Ba₂SrAg (Pnma) by MACE-MPA-0 (machine-learned potential) => average volume per atom 47.0 Å³/atom